DFT results

With HSE, we obtain for SiNBr in Pca21 (carriers: electrons) a smallest HSE06 direct gap between the first and second conduction bands near the band edge of 0.42 eV and a smallest HSE06 direct gap between the first and second conduction bands near the band edge (up to 5 eV) of 0.42 eV.